Crystal & Symmetry & System & Method & Remark & Result \\
\hline
trigonal Nb₂W₃Mo₄ & P3̄m1 & - & HSEsol & - & N(E) within ~0.2 eV of E_F 0.319 states/eV per atom \\
MgFeIr2 & Fm-3m & (110) surface, 6.4 Å film & DFT-HSE06 & - & N(E) within ~0.2 eV of E_F 0.452 states/eV per atom; spin polarization near the Fermi level 7.98 %; maximum spin magnetic moment on a single atom 3.648 μB \\
Pd2Cu3Ga8 & Cmmm & (010) surface, 6.1 Å film & DFT-HSE06 & doubtful & N(E) within ~0.2 eV of E_F 0.402 states/eV per atom \\
tetragonal ZrTi₂Fe₃ & P4/mmm & - & OFR2 & - & N(E) within ~0.2 eV of E_F 0.322 states/eV per atom \\